Relaxed structures from a DFT study of interstitial O at the intrinsic stacking fault on (111) in Au (Fm-3m)

They can include metastable forms, forms that only their symmetry keeps from distorting, and reference structures, such as a clean host or a free molecule. Many lattices were held, and may come from another functional. Learned potentials proposed many of the starting structures, and made any amorphous part.

A periodic cell with the fault and a point defect at one site (132 Au and 1 O atoms), relaxed in r2SCAN:
133
Lattice="8.7537 -5.054 0 0 10.108 0 0 0 26.2549" pbc="T T T"
Au 5.836 -3.369 2.363
Au 8.752 -3.369 2.365
Au 4.378 -0.843 2.365
Au 7.293 -0.841 2.364
Au 2.918 1.685 2.363
Au 5.838 1.685 2.365
Au 1.458 4.214 2.365
Au 4.378 4.214 2.365
Au 7.297 4.213 2.364
Au 0 6.739 2.363
Au 2.918 6.737 2.364
Au 1.459 9.265 2.365
Au 7.295 -4.211 4.736
Au 2.918 -1.686 4.735
Au 5.836 -1.684 4.736
Au 8.753 -1.683 4.735
Au 1.46 0.844 4.734
Au 4.376 0.844 4.734
Au 7.295 0.843 4.736
Au 2.918 3.369 4.734
Au 5.838 3.371 4.735
Au 1.459 5.896 4.736
Au 4.377 5.896 4.736
Au 0.001 8.424 4.736
Au 7.29 -2.524 7.111
Au 2.918 -0.005 7.102
Au 5.84 -0.001 7.108
Au 8.75 0.004 7.111
Au 1.455 2.53 7.102
Au 4.382 2.53 7.102
Au 7.3 2.53 7.111
Au 2.918 5.059 7.108
Au 5.841 5.058 7.111
Au 8.751 5.053 7.108
Au 1.459 7.576 7.111
Au 4.378 7.576 7.111
Au 2.918 1.685 9.447
Au 5.836 -3.369 9.49
Au 8.74 -3.363 9.469
Au 4.379 -0.856 9.469
Au 7.297 -0.843 9.496
Au 5.85 1.691 9.469
Au 1.448 4.221 9.469
Au 4.389 4.221 9.469
Au 7.294 4.211 9.496
Au 0 6.739 9.49
Au 2.918 6.741 9.496
Au 1.457 9.252 9.469
Au 1.417 0.819 11.791
Au 4.42 0.819 11.791
Au 2.918 3.419 11.791
Au 2.918 -1.665 11.893
Au 5.855 -1.691 11.882
Au 7.31 0.83 11.882
Au 0.017 3.36 11.893
Au 5.82 3.36 11.893
Au 8.735 3.363 11.882
Au 1.463 5.916 11.882
Au 4.373 5.916 11.882
Au 7.28 5.884 11.882
Au 2.918 1.685 13.945
Au 5.836 -3.369 14.269
Au 8.747 -3.381 14.289
Au 7.317 -0.854 14.297
Au 4.391 -0.842 14.289
Au 5.843 1.673 14.289
Au 1.466 4.224 14.289
Au 4.371 4.224 14.289
Au 7.273 4.2 14.297
Au 0 6.739 14.269
Au 2.918 6.765 14.297
Au 1.446 9.266 14.289
O 2.918 1.685 16.091
Au 5.928 -1.747 16.707
Au 2.918 -1.625 16.714
Au 7.396 0.795 16.707
Au 0.051 3.341 16.714
Au 5.785 3.341 16.714
Au 8.662 3.307 16.707
Au 7.195 5.849 16.707
Au 1.451 6.008 16.707
Au 4.386 6.008 16.707
Au 1.173 0.678 16.815
Au 4.664 0.678 16.815
Au 2.918 3.701 16.815
Au 7.322 -2.553 19.114
Au 4.387 -2.49 19.114
Au 2.918 0.009 19.112
Au 1.467 2.523 19.112
Au 4.37 2.523 19.112
Au 7.269 2.501 19.114
Au 0.036 5.045 19.114
Au 5.8 5.045 19.114
Au 1.45 7.618 19.114
Au 5.897 -0.035 19.192
Au 8.693 5.019 19.192
Au 2.918 5.125 19.192
Au 5.836 -3.369 21.485
Au 7.314 -0.853 21.514
Au 1.457 -0.841 21.51
Au 4.379 -0.841 21.51
Au 0 1.683 21.51
Au 2.918 1.685 21.481
Au 5.837 1.683 21.51
Au 1.461 4.214 21.51
Au 4.376 4.214 21.51
Au 7.276 4.201 21.514
Au 0 6.739 21.485
Au 2.918 6.761 21.514
Au 7.293 -4.209 23.875
Au 2.918 -1.683 23.879
Au 5.836 -1.687 23.875
Au 1.463 0.845 23.873
Au 4.374 0.845 23.873
Au 7.298 0.845 23.875
Au 0.001 3.37 23.879
Au 2.918 3.366 23.873
Au 5.836 3.37 23.879
Au 1.456 5.898 23.875
Au 4.38 5.898 23.875
Au 0.001 8.421 23.875
Au 4.377 -2.525 26.248
Au 7.297 -2.527 26.248
Au 0 0 26.243
Au 2.918 0.002 26.248
Au 5.837 0 26.243
Au 1.46 2.527 26.248
Au 4.376 2.527 26.248
Au 7.293 2.527 26.248
Au 0.002 5.054 26.248
Au 2.918 5.055 26.243
Au 5.835 5.054 26.248
Au 1.459 7.583 26.248

A periodic cell with the fault and a point defect at one site (132 Au and 1 O atoms), relaxed in r2SCAN:
133
Lattice="8.7537 -5.054 0 0 10.108 0 0 0 26.2549" pbc="T T T"
Au 5.834 -3.369 2.356
Au 1.459 -0.842 2.352
Au 4.376 -0.842 2.353
Au 7.295 -0.844 2.353
Au 0 1.684 2.352
Au 2.919 1.685 2.356
Au 5.837 1.685 2.353
Au 1.459 4.21 2.353
Au 4.378 4.212 2.353
Au 7.295 4.211 2.352
Au 0 6.737 2.356
Au 2.917 6.739 2.353
Au 7.295 -4.212 4.726
Au 2.921 -1.687 4.728
Au 5.835 -1.682 4.731
Au 1.458 0.842 4.726
Au 4.38 0.842 4.731
Au 7.293 0.84 4.731
Au 0 3.372 4.728
Au 2.919 3.371 4.731
Au 5.833 3.367 4.728
Au 1.461 5.894 4.731
Au 4.374 5.896 4.731
Au 0 8.424 4.726
Au 4.37 -2.523 7.107
Au 7.295 -2.527 7.096
Au 0 0 7.106
Au 2.918 -0.001 7.096
Au 5.836 0 7.118
Au 1.459 2.527 7.096
Au 4.384 2.531 7.107
Au 7.294 2.527 7.096
Au 0 5.045 7.107
Au 2.918 5.054 7.118
Au 5.836 5.053 7.096
Au 1.459 7.581 7.096
Au 5.793 -3.345 9.442
Au 2.96 1.709 9.442
Au 0 6.689 9.442
Au 7.289 -0.866 9.493
Au 1.455 -0.841 9.48
Au 4.359 -0.826 9.493
Au 0 1.68 9.48
Au 5.859 1.691 9.493
Au 1.464 4.188 9.493
Au 4.394 4.228 9.493
Au 7.298 4.213 9.48
Au 2.895 6.745 9.493
Au 7.118 -4.11 11.758
Au 1.635 0.944 11.758
Au 0 8.219 11.758
Au 2.878 -1.662 11.903
Au 5.784 -1.648 11.893
Au 7.289 0.779 11.893
Au 4.434 0.868 11.893
Au 0 3.323 11.903
Au 2.97 3.406 11.893
Au 5.876 3.392 11.903
Au 1.465 5.833 11.893
Au 4.319 5.922 11.893
O 0 0 13.106
Au 5.876 -3.393 14.309
Au 4.434 -0.869 14.319
Au 7.289 -0.78 14.319
Au 5.784 1.648 14.319
Au 2.878 1.661 14.309
Au 4.319 4.185 14.319
Au 1.465 4.274 14.319
Au 2.97 6.702 14.319
Au 0 6.784 14.309
Au 1.635 -0.945 14.454
Au 0 1.888 14.454
Au 7.118 4.109 14.454
Au 7.298 -4.214 16.732
Au 5.859 -1.692 16.719
Au 1.455 0.84 16.732
Au 4.359 0.825 16.719
Au 7.289 0.866 16.719
Au 2.895 3.362 16.719
Au 1.464 5.92 16.719
Au 4.394 5.879 16.719
Au 0 8.427 16.732
Au 2.96 -1.71 16.77
Au 5.793 3.344 16.77
Au 0 3.418 16.77
Au 4.384 -2.532 19.105
Au 7.294 -2.527 19.116
Au 0 0 19.106
Au 2.918 0 19.116
Au 5.836 0 19.094
Au 1.459 2.527 19.116
Au 4.37 2.522 19.105
Au 7.295 2.526 19.116
Au 0 5.062 19.105
Au 2.918 5.054 19.094
Au 5.836 5.054 19.116
Au 1.459 7.58 19.116
Au 5.833 -3.368 21.484
Au 1.458 -0.842 21.486
Au 4.38 -0.842 21.481
Au 7.293 -0.84 21.481
Au 0 1.683 21.486
Au 2.921 1.686 21.484
Au 5.835 1.682 21.481
Au 1.461 4.214 21.481
Au 4.374 4.212 21.481
Au 7.295 4.212 21.486
Au 0 6.735 21.484
Au 2.919 6.736 21.481
Au 7.295 -4.212 23.86
Au 2.919 -1.686 23.856
Au 5.837 -1.686 23.859
Au 1.459 0.842 23.86
Au 4.376 0.841 23.859
Au 7.295 0.843 23.859
Au 0 3.37 23.856
Au 2.917 3.368 23.859
Au 5.834 3.368 23.856
Au 1.459 5.897 23.859
Au 4.378 5.895 23.859
Au 0 8.423 23.86
Au 4.377 -2.527 26.233
Au 7.294 -2.527 26.233
Au 0 0 26.233
Au 2.919 0 26.233
Au 5.836 0 26.233
Au 1.459 2.527 26.233
Au 4.377 2.527 26.233
Au 7.294 2.526 26.233
Au 0 5.054 26.233
Au 2.918 5.054 26.233
Au 5.835 5.054 26.233
Au 1.459 7.58 26.233

A periodic cell with the fault and a point defect at one site (132 Au and 1 O atoms), relaxed in r2SCAN:
133
Lattice="8.7537 -5.054 0 0 10.108 0 0 0 26.2549" pbc="T T T"
Au 1.459 -0.843 2.347
Au 4.38 -0.845 2.35
Au 0 1.684 2.347
Au 2.919 1.684 2.347
Au 1.459 4.215 2.35
Au 7.292 4.209 2.35
Au 7.294 -0.84 2.354
Au 5.839 1.683 2.354
Au 8.752 1.682 2.354
Au 4.378 4.214 2.354
Au 2.92 6.736 2.354
Au 5.833 6.737 2.354
Au 7.29 -4.21 4.719
Au 5.831 -1.682 4.728
Au 8.75 -1.682 4.719
Au 1.459 0.842 4.714
Au 4.382 0.844 4.719
Au 7.295 0.842 4.74
Au 2.923 3.372 4.719
Au 5.842 3.372 4.728
Au 1.459 5.889 4.728
Au 4.377 5.896 4.74
Au 0 8.417 4.719
Au 2.919 8.417 4.719
Au 4.373 -2.524 7.108
Au 7.286 -2.522 7.091
Au 2.921 -0.002 7.076
Au 5.831 0.002 7.108
Au 1.459 2.53 7.076
Au 4.386 2.531 7.091
Au 7.3 2.53 7.108
Au 0.001 5.048 7.108
Au 2.918 5.048 7.108
Au 5.841 5.055 7.108
Au 8.751 5.052 7.076
Au 1.459 7.57 7.091
Au 8.724 -3.352 9.426
Au 2.949 1.702 9.426
Au 1.459 9.23 9.426
Au 5.824 -3.36 9.482
Au 4.366 -0.837 9.484
Au 7.281 -0.837 9.482
Au 5.848 1.694 9.482
Au 1.459 4.198 9.484
Au 4.392 4.217 9.482
Au 7.306 4.217 9.484
Au 0.003 6.723 9.482
Au 2.916 6.723 9.482
Au 1.459 0.842 11.631
Au 5.826 -1.68 11.879
Au 8.75 -1.672 11.863
Au 4.391 0.838 11.863
Au 7.295 0.842 11.868
Au 2.922 3.382 11.863
Au 5.846 3.374 11.879
Au 8.745 3.358 11.863
Au 1.459 5.884 11.879
Au 4.377 5.896 11.868
Au 7.281 5.892 11.863
Au 2.928 8.412 11.863
O 1.459 0.842 13.851
Au 5.694 -3.288 14.325
Au 8.397 -3.164 14.303
Au 4.303 -0.8 14.31
Au 7.153 -0.761 14.325
Au 5.979 1.766 14.325
Au 3.276 1.89 14.303
Au 1.459 4.125 14.31
Au 4.52 4.293 14.325
Au 7.37 4.254 14.31
Au 0.001 6.574 14.325
Au 2.918 6.574 14.325
Au 1.459 8.852 14.303
Au 7.306 -4.219 16.735
Au 2.918 -1.672 16.735
Au 5.826 -1.68 16.743
Au 4.366 0.835 16.735
Au 0.012 3.362 16.735
Au 2.907 3.362 16.735
Au 5.846 3.374 16.743
Au 1.459 5.884 16.743
Au 0 8.436 16.735
Au 1.459 0.842 16.791
Au 7.295 0.842 16.761
Au 4.377 5.896 16.761
Au 7.292 -2.526 19.105
Au 2.926 -0.005 19.133
Au 5.837 0.001 19.116
Au 8.752 -0.001 19.116
Au 1.459 2.535 19.133
Au 4.381 2.528 19.105
Au 7.296 2.525 19.116
Au 8.746 5.049 19.133
Au 2.92 5.053 19.116
Au 5.836 5.055 19.116
Au 1.459 7.577 19.105
Au 4.376 7.579 19.116
Au 5.839 -3.37 21.487
Au 1.459 -0.843 21.49
Au 4.38 -0.844 21.49
Au 7.296 -0.845 21.487
Au 0 1.684 21.49
Au 2.918 1.684 21.49
Au 5.834 1.684 21.487
Au 1.459 4.214 21.49
Au 4.376 4.209 21.487
Au 7.293 4.21 21.49
Au 0.002 6.74 21.487
Au 2.917 6.74 21.487
Au 7.294 -4.211 23.861
Au 5.836 -1.685 23.861
Au 1.459 0.842 23.867
Au 4.378 0.843 23.861
Au 7.295 0.842 23.857
Au -0.001 3.369 23.861
Au 2.92 3.369 23.861
Au 5.836 3.369 23.861
Au 1.459 5.896 23.861
Au 4.377 5.896 23.857
Au 0.001 8.422 23.861
Au 2.918 8.422 23.861
Au 7.292 -2.526 26.237
Au 2.92 -0.001 26.235
Au 5.836 0.002 26.233
Au 8.752 -0.002 26.233
Au 1.459 2.528 26.235
Au 4.38 2.528 26.237
Au 7.297 2.525 26.233
Au 2.92 5.052 26.233
Au 5.836 5.056 26.233
Au 1.459 7.577 26.237
Au 4.375 7.579 26.233
Au -0.001 10.107 26.235

A periodic cell with the fault and a point defect at one site (132 Au and 1 O atoms), relaxed in r2SCAN:
133
Lattice="8.7537 -5.054 0 0 10.108 0 0 0 26.2549" pbc="T T T"
Au 4.388 -2.532 0
Au 7.297 -2.52 0.008
Au 0.001 0.001 0.014
Au 2.923 -0.004 0.008
Au 1.458 2.534 0.008
Au 4.367 2.522 0
Au 7.289 2.526 0.008
Au 0.001 5.067 0
Au 5.832 5.05 0.008
Au 1.466 7.58 0.008
Au 5.837 -3.369 2.376
Au 1.461 -0.842 2.381
Au 4.38 -0.841 2.372
Au 7.294 -0.839 2.372
Au 0.001 1.687 2.381
Au 2.918 1.685 2.376
Au 5.835 1.683 2.372
Au 1.461 4.215 2.372
Au 4.375 4.213 2.372
Au 7.294 4.212 2.381
Au 0.001 6.74 2.376
Au 2.92 6.737 2.372
Au 7.296 -4.211 4.75
Au 2.922 -1.686 4.744
Au 5.839 -1.684 4.745
Au 1.458 0.843 4.75
Au 4.376 0.841 4.745
Au 7.295 0.846 4.745
Au 0.001 3.374 4.744
Au 2.916 3.37 4.745
Au 5.833 3.368 4.744
Au 1.46 5.9 4.745
Au 4.379 5.895 4.745
Au 0.001 8.425 4.75
Au 4.38 -2.528 7.117
Au 7.297 -2.525 7.118
Au 0.001 0.001 7.123
Au 2.919 -0.001 7.118
Au 5.836 0.001 7.114
Au 1.458 2.529 7.118
Au 4.375 2.526 7.117
Au 7.294 2.529 7.118
Au 0.001 5.058 7.117
Au 2.919 5.055 7.114
Au 5.836 5.053 7.118
Au 1.461 7.583 7.118
Au 5.844 -3.373 9.488
Au 1.459 -0.841 9.497
Au 4.377 -0.843 9.483
Au 7.297 -0.841 9.483
Au 0.001 1.684 9.497
Au 2.911 1.681 9.488
Au 5.835 1.687 9.483
Au 1.458 4.213 9.483
Au 4.378 4.211 9.483
Au 7.296 4.213 9.497
Au 0.001 6.748 9.488
Au 2.919 6.741 9.483
Au 7.3 -4.213 11.885
Au 2.928 -1.689 11.874
Au 5.837 -1.678 11.857
Au 1.455 0.841 11.885
Au 4.382 0.84 11.857
Au 7.29 0.84 11.857
Au 0.001 3.381 11.874
Au 2.918 3.376 11.857
Au 5.827 3.365 11.874
Au 1.465 5.894 11.857
Au 4.373 5.894 11.857
Au 0.001 8.429 11.885
Au 5.778 -3.335 14.208
Au 2.977 1.719 14.208
Au 0.001 6.673 14.208
Au 7.287 -0.875 14.278
Au 1.452 -0.837 14.284
Au 4.353 -0.818 14.278
Au 0.001 1.677 14.284
Au 5.869 1.695 14.278
Au 1.468 4.179 14.278
Au 4.402 4.236 14.278
Au 7.303 4.217 14.284
Au 2.886 6.749 14.278
Au 7.007 -4.044 16.593
Au 1.748 1.01 16.593
Au 0.001 8.091 16.593
Au 2.866 -1.654 16.695
Au 5.741 -1.62 16.694
Au 7.288 0.729 16.694
Au 4.48 0.893 16.694
Au 0.001 3.31 16.695
Au 3.014 3.434 16.694
Au 5.889 3.4 16.695
Au 1.467 5.783 16.694
Au 4.275 5.947 16.694
O 0.001 0.001 17.308
Au 4.354 -2.513 19.098
Au 7.285 -2.531 19.106
Au 2.92 0.012 19.106
Au 5.836 0.001 19.122
Au 1.47 2.523 19.106
Au 4.401 2.541 19.098
Au 7.304 2.521 19.106
Au 0.001 5.028 19.098
Au 2.919 5.055 19.122
Au 5.835 5.066 19.106
Au 1.451 7.575 19.106
Au 0.001 0.001 19.463
Au 5.843 -3.372 21.484
Au 4.392 -0.849 21.492
Au 7.295 -0.825 21.492
Au 2.912 1.682 21.484
Au 5.822 1.677 21.492
Au 1.46 4.229 21.492
Au 4.363 4.205 21.492
Au 0.001 6.747 21.484
Au 2.932 6.731 21.492
Au 1.513 -0.872 21.59
Au 0.001 1.747 21.59
Au 7.242 4.182 21.59
Au 7.289 -4.207 23.91
Au 2.941 -1.697 23.899
Au 5.846 -1.687 23.87
Au 1.466 0.847 23.91
Au 4.37 0.836 23.87
Au 7.293 0.853 23.87
Au 0.001 3.396 23.899
Au 2.909 3.367 23.87
Au 5.814 3.357 23.899
Au 1.461 5.907 23.87
Au 4.385 5.89 23.87
Au 0.001 8.417 23.91
Au 5.836 0.001 26.242
Au 2.919 5.055 26.242

A periodic cell with the fault and a point defect at one site (132 Au and 1 O atoms), relaxed in r2SCAN:
133
Lattice="8.7537 -5.054 0 0 10.108 0 0 0 26.2549" pbc="T T T"
Au 7.322 -2.552 0.008
Au 4.387 -2.488 0.008
Au 2.919 0.009 0.009
Au 1.466 2.526 0.009
Au 4.372 2.526 0.009
Au 7.269 2.502 0.008
Au 0.037 5.046 0.008
Au 5.8 5.046 0.008
Au 1.45 7.62 0.008
Au 5.9 -0.035 0.087
Au 8.691 5.019 0.087
Au 2.919 5.13 0.087
Au 5.837 -3.367 2.38
Au 7.315 -0.851 2.409
Au 1.458 -0.839 2.404
Au 4.38 -0.839 2.404
Au 0 1.685 2.404
Au 2.919 1.687 2.376
Au 5.837 1.685 2.404
Au 1.461 4.215 2.404
Au 4.376 4.215 2.404
Au 7.276 4.203 2.409
Au 0.001 6.741 2.38
Au 2.919 6.763 2.409
Au 7.293 -4.207 4.77
Au 2.919 -1.681 4.773
Au 5.836 -1.686 4.77
Au 1.463 0.846 4.767
Au 4.375 0.846 4.767
Au 7.298 0.847 4.77
Au 0.002 3.371 4.773
Au 2.919 3.368 4.767
Au 5.836 3.371 4.773
Au 1.457 5.9 4.77
Au 4.381 5.9 4.77
Au 0.001 8.422 4.77
Au 4.377 -2.523 7.142
Au 7.297 -2.525 7.142
Au 0 0.002 7.137
Au 2.919 0.004 7.142
Au 5.837 0.002 7.137
Au 1.461 2.529 7.142
Au 4.376 2.529 7.142
Au 7.294 2.529 7.142
Au 0.002 5.055 7.142
Au 2.919 5.057 7.137
Au 5.835 5.055 7.142
Au 1.46 7.585 7.142
Au 5.837 -3.367 9.512
Au 1.459 -0.841 9.513
Au 4.379 -0.841 9.513
Au 7.294 -0.839 9.512
Au -0.001 1.687 9.513
Au 2.919 1.687 9.512
Au 5.838 1.687 9.513
Au 1.459 4.215 9.513
Au 4.378 4.215 9.513
Au 7.297 4.215 9.512
Au 0.001 6.741 9.512
Au 2.919 6.739 9.512
Au 7.294 -4.21 11.896
Au 2.919 -1.685 11.893
Au 5.838 -1.683 11.896
Au 8.753 -1.681 11.893
Au 1.461 0.845 11.893
Au 4.377 0.845 11.893
Au 7.297 0.843 11.896
Au 2.919 3.37 11.893
Au 5.839 3.373 11.893
Au 1.46 5.9 11.896
Au 4.378 5.9 11.896
Au -0.001 8.425 11.896
Au 5.837 -3.367 14.305
Au 8.75 -3.364 14.286
Au 4.377 -0.846 14.286
Au 7.288 -0.836 14.293
Au 2.919 1.687 14.284
Au 5.842 1.69 14.286
Au 1.454 4.216 14.286
Au 4.383 4.216 14.286
Au 7.303 4.218 14.293
Au 0.001 6.741 14.305
Au 2.919 6.732 14.293
Au 1.46 9.262 14.286
Au 7.302 -4.204 16.687
Au 5.829 -1.68 16.687
Au 8.734 -1.67 16.66
Au 1.453 0.84 16.651
Au 4.385 0.84 16.651
Au 7.289 0.85 16.687
Au 2.919 3.38 16.651
Au 5.858 3.384 16.66
Au 1.458 5.89 16.687
Au 4.379 5.89 16.687
Au 0.009 8.428 16.687
Au 2.919 8.401 16.66
Au 2.919 -0.059 18.969
Au 1.407 2.56 18.969
Au 4.431 2.56 18.969
Au 7.282 -2.519 19.066
Au 0.006 0.005 19.075
Au 5.832 0.005 19.075
Au 8.743 0.011 19.066
Au 7.309 2.535 19.066
Au 2.919 5.05 19.075
Au 5.848 5.065 19.066
Au 1.458 7.569 19.066
Au 4.379 7.569 19.066
Au 2.919 1.687 21.091
Au 5.837 -3.367 21.434
Au 0.001 6.741 21.434
Au 7.319 -0.854 21.458
Au 1.45 -0.834 21.453
Au 4.387 -0.834 21.453
Au 0.001 1.675 21.453
Au 5.836 1.675 21.453
Au 1.47 4.219 21.453
Au 4.368 4.219 21.453
Au 7.272 4.2 21.458
Au 2.919 6.768 21.458
O 2.919 1.687 23.24
Au 5.925 -1.744 23.858
Au 2.919 -1.627 23.861
Au 7.393 0.798 23.858
Au 0.049 3.344 23.861
Au 5.789 3.344 23.861
Au 8.666 3.31 23.858
Au 7.198 5.852 23.858
Au 1.451 6.006 23.858
Au 4.386 6.006 23.858
Au 1.177 0.681 23.976
Au 4.66 0.681 23.976
Au 2.919 3.698 23.976

A periodic cell with the fault and a point defect at one site (132 Au and 1 O atoms), relaxed in r2SCAN:
133
Lattice="8.7537 -5.054 0 0 10.108 0 0 0 26.2549" pbc="T T T"
Au 2.918 -0.183 0.127
Au 1.295 2.614 0.14
Au 4.541 2.614 0.14
Au 8.726 -3.386 2.434
Au 4.401 -0.857 2.429
Au 7.295 -0.843 2.388
Au 2.918 1.682 2.365
Au 5.864 1.668 2.434
Au 1.459 4.24 2.432
Au 4.376 4.24 2.432
Au 7.295 4.211 2.388
Au 0.001 6.738 2.402
Au 2.918 6.737 2.388
Au 5.834 6.738 2.402
Au 1.434 9.251 2.429
Au 5.84 -1.687 4.783
Au 8.749 -1.683 4.782
Au 1.464 0.844 4.776
Au 4.372 0.844 4.776
Au 7.299 0.837 4.785
Au 2.918 3.361 4.776
Au 5.841 3.371 4.782
Au 8.75 3.367 4.783
Au 1.461 5.9 4.785
Au 4.375 5.9 4.785
Au 7.291 5.891 4.785
Au 2.918 8.417 4.78
Au 4.377 -2.528 7.153
Au 7.294 -2.527 7.153
Au 0.002 0.001 7.152
Au 2.918 0 7.151
Au 5.834 0.001 7.152
Au 1.46 2.526 7.151
Au 4.376 2.526 7.151
Au 7.295 2.527 7.153
Au 0 5.054 7.154
Au 2.918 5.051 7.152
Au 5.836 5.054 7.154
Au 1.459 7.58 7.153
Au 5.836 -3.369 9.525
Au 8.753 -3.369 9.523
Au 1.459 -0.843 9.523
Au 4.377 -0.843 9.523
Au 7.295 -0.843 9.522
Au 2.918 1.685 9.522
Au 5.837 1.685 9.523
Au 1.458 4.212 9.523
Au 4.378 4.212 9.523
Au 7.294 4.211 9.522
Au 0 6.739 9.525
Au 2.918 6.739 9.522
Au 7.297 -4.211 11.903
Au 2.918 -1.685 11.906
Au 5.834 -1.683 11.903
Au 1.459 0.843 11.904
Au 4.376 0.843 11.904
Au 7.293 0.843 11.903
Au -0.001 3.37 11.906
Au 2.918 3.369 11.904
Au 5.836 3.37 11.906
Au 1.459 5.895 11.903
Au 4.377 5.895 11.903
Au 0.002 8.425 11.903
Au 5.836 -3.368 14.295
Au 8.752 -3.368 14.3
Au 1.458 -0.843 14.3
Au 4.378 -0.843 14.3
Au 7.294 -0.841 14.299
Au 2.918 1.686 14.295
Au 5.838 1.686 14.3
Au 1.458 4.215 14.3
Au 4.378 4.215 14.3
Au 7.296 4.213 14.299
Au 0 6.74 14.295
Au 2.918 6.739 14.298
Au 7.295 -4.211 16.679
Au 2.918 -1.681 16.68
Au 5.837 -1.683 16.679
Au 1.461 0.845 16.682
Au 4.375 0.845 16.682
Au 7.295 0.843 16.679
Au 0.002 3.369 16.68
Au 2.918 3.368 16.681
Au 5.834 3.369 16.68
Au 8.753 3.371 16.679
Au 1.46 5.899 16.678
Au 4.376 5.899 16.678
Au 7.293 -2.522 19.047
Au 8.749 0.003 19.045
Au 7.297 2.532 19.047
Au 2.918 5.061 19.049
Au 5.841 5.057 19.045
Au 1.46 7.579 19.047
Au 4.376 7.579 19.047
Au 2.918 0.008 19.057
Au 5.84 0 19.051
Au 1.465 2.525 19.057
Au 4.371 2.525 19.057
Au 8.75 5.054 19.051
Au 5.837 -3.367 21.426
Au 8.731 -3.353 21.403
Au 4.377 -0.87 21.401
Au 7.296 -0.841 21.442
Au 5.858 1.701 21.403
Au 8.752 1.687 21.426
Au 1.432 4.229 21.397
Au 4.404 4.229 21.397
Au 7.294 4.213 21.442
Au 2.918 6.742 21.442
Au 1.459 9.238 21.401
Au 2.918 1.684 21.473
Au 1.292 0.74 23.706
Au 4.544 0.74 23.706
Au 2.918 3.57 23.692
Au 5.884 -1.719 23.835
Au 2.918 -1.64 23.849
Au 7.346 0.82 23.836
Au 8.706 3.335 23.835
Au 7.244 5.874 23.836
Au 1.451 5.954 23.836
Au 4.385 5.954 23.836
Au 0.042 3.345 23.85
Au 5.794 3.345 23.85
O 2.918 1.706 25.026
Au 7.245 -2.509 26.249
Au 0.037 0.019 26.24
Au 5.799 0.019 26.24
Au 8.715 0.03 26.248
Au 7.344 2.545 26.249
Au 2.918 5.006 26.238
Au 5.875 5.084 26.248
Au 1.454 7.529 26.249
Au 4.382 7.529 26.249
